{"compound": "MgZn2-type TiZn2", "system": "(10-10) face, 13.0 Å film", "method": "DFT (PBEsol)", "work function Φ [eV]": 4.1}
{"compound": "Fe", "system": "(0001)-oriented slab, about 8 Å thick, with In for the outermost Fe", "method": "PBEsol+DMFT", "maximum dynamically screened moment of a d shell in the paramagnetic state [Bohr magnetons]": 0.755, "max. d-shell μ_inst [Bohr magnetons]": 1.929, "mass enhancement m*/m": 1.892}
{"compound": "Au2Ni", "space_group": "C2/m", "system": "(001) face, 6.7 Å film", "method": "DFT-LDA", "work function Φ [eV]": 5.1}
{"compound": "MoNi2", "space_group": "Cmcm", "system": "(001) face, 8.3 Å film", "method": "MS1", "N(E) within ~0.2 eV of E_F [states/eV per atom]": 0.859}
{"compound": "PbSe2Sn", "space_group": "P4/nmm", "system": "(100) face, 4.4 Å film", "method": "DFT (PBEsol)", "surface energy σ [J m-2]": 0.2}
{"compound": "Ga3YZn", "system": "(100)-oriented slab, about 8 Å thick, with In for the outermost Ga", "method": "HSEsol", "N(E) within ~0.2 eV of E_F [states/eV per atom]": 0.296}
{"compound": "V4Mo3", "space_group": "R-3m", "system": "neutral Mo vacancy (next to 8 V), 28-atom cell, V-rich", "method": "DFT (r2SCAN)", "E_form [eV]": 3.2}
{"compound": "Ge2LuO7Y", "space_group": "C2", "system": "neutral V_Ge, 33-atom cell, from the pure elements", "method": "DFT (PBEsol)", "E_form [eV]": 12.3}
{"compound": "KO2Tl", "space_group": "R-3m", "system": "Cd_Tl, 1 in 13", "method": "MACE-MPA-0 (machine-learned potential)", "ΔE_sub [eV]": -0.2}
{"compound": "Cu3F2O2", "space_group": "P21/c", "method": "DFT (PBEsol)", "spin polarisation in the vicinity of the Fermi level [%]": 0.08}
{"compound": "Nb12PtSn3", "space_group": "Pmmm", "system": "neutral V_Nb (site 1 of 5), 32-atom cell", "method": "DFT (r2SCAN)", "average outward movement of the atoms coordinating the defect site [Å]": -0.019, "largest host-atom relaxation distance [Å]": 0.142}
{"compound": "BaO3Pd", "space_group": "C2/m", "system": "(100) face, 9.7 Å film", "method": "DFT (r2SCAN)", "conduction band minimum below the vacuum level [eV]": 2.2}
{"compound": "Pt4Rh", "space_group": "R-3m", "system": "(10-11) face, 4.8 Å film", "method": "hybrid DFT (HSE06)", "work function Φ [eV]": 5.7}
{"compound": "ordered Sn0.4375Ge0.5625", "space_group": "P1", "system": "neutral Sn_Ge (site 8 of 9), 32-atom cell, Sn-rich", "method": "DFT (r2SCAN)", "E_form [eV]": 0.0}
{"compound": "Ca3P3STe2Y3", "space_group": "Cm", "method": "DFT (PBEsol)", "orientationally averaged effective hole mass (harmonic average) [m_e]": 0.354, "isotropic shear modulus μ (Hill approximation) [GPa]": 41.22, "VRH-averaged elastic modulus E [GPa]": 101.1, "Γ-point frequency of the computational cell's topmost phonon branch [cm-1]": 289.0, "ΔE_mix vs. R3m CaYPTe and R3m CaYPS [meV atom⁻¹]": 23.43, "ν (Hill average)": 0.227}
{"compound": "F6GaHgTl", "space_group": "P312", "method": "SevenNet-l3i5 (machine-learned potential)", "formation enthalpy [eV per atom]": -2.1}
{"compound": "Ir3Se2Te4", "space_group": "C2/m", "method": "hybrid DFT (HSE06)", "calculated E_g [eV]": 0.0}
{"compound": "Ba3Lu2O6", "space_group": "I4/mmm", "system": "(101) face, 4.2 Å film", "method": "hybrid DFT (HSE06)", "conduction band minimum below the vacuum level [eV]": 1.3}
{"compound": "C2N5Nb2W5", "space_group": "P-6m2", "system": "P_N (site 3 of 3), 20% P", "method": "PBEsol+DMFT", "maximum dynamically screened moment of a d shell in the paramagnetic state [Bohr magnetons]": 0.000, "max. d-shell μ_inst [Bohr magnetons]": 1.582}
{"compound": "CuAg3Zn2Si2S8", "space_group": "C2", "method": "DD-RSH-CAM", "calculated E_g [eV]": 3.4}
{"compound": "As3SSc8Te4", "space_group": "R-3m", "system": "neutral V_Sc (next to 3 As and 3 Te), 32-atom cell", "method": "DFT (PBEsol)", "N(E) within ~0.4 eV of E_F [states/eV per atom]": 0.405}
{"compound": "Sr4Zn", "space_group": "I4/mmm", "method": "DFT (PBEsol)", "N(E) within ~0.4 eV of E_F [states/eV per atom]": 1.093}
{"compound": "InSbO3", "space_group": "R3m", "method": "HSE12s", "calculated E_g [eV]": 4.5}
{"compound": "Ca2LaTaO6", "space_group": "C2/m", "system": "(010) surface, 11.7 Å film", "method": "DFT (r2SCAN)", "surface energy σ [J m-2]": 1.0}
{"compound": "Co6MgScTi4", "space_group": "I4/mmm", "method": "DFT (PBEsol)", "formation enthalpy [eV per atom]": -0.4}
{"compound": "O4SrW", "space_group": "C2/c", "system": "In_W, 1 in 4", "method": "vdW-DF-cx", "total magnetic moment per cell [Bohr magnetons]": 3, "largest local magnetic moment (spin contribution) [Bohr magnetons]": 0.753}
{"compound": "O6RuTeTl", "space_group": "P312", "system": "(11-20) face, 10.5 Å film", "method": "DFT (PBEsol)", "conduction band minimum below the vacuum level [eV]": 5.7}
{"compound": "BiTe2", "space_group": "C2/m", "method": "HSE06+D3(BJ)", "calculated largest eigenvalue gap in the neighborhood of the Fermi level [eV]": 0.789, "calculated HOMO-LUMO energy gap ΔE_HL [eV]": 0.789}
{"compound": "CsMg2RbSb2", "space_group": "P4mm", "system": "neutral V_Mg, 24-atom cell", "method": "DFT-LDA", "remark": "doubtful: the moment doesn't fit the electron count, so bands are partly filled on this k-mesh", "total magnetic moment per cell [Bohr magnetons]": 0.503, "largest local magnetic moment (spin contribution) [Bohr magnetons]": 0.046}
{"compound": "GaPdSc", "space_group": "P-6m2", "system": "(11-20) face, 13.1 Å film", "method": "HSEsol", "N(E) within ~0.2 eV of E_F [states/eV per atom]": 0.455}
{"compound": "ordered Sn0.6Ge0.4Se2", "space_group": "P-3m1", "method": "rVV10", "N(E) within ~0.4 eV of E_F [states/eV per atom]": 0.345}
{"compound": "Sb4Te3", "space_group": "C2/m", "system": "Mo_Sb (site 4 of 4), 1 in 24", "method": "r2SCAN+rVV10", "total magnetic moment per cell [Bohr magnetons]": 2.992, "largest local magnetic moment (spin contribution) [Bohr magnetons]": 2.343}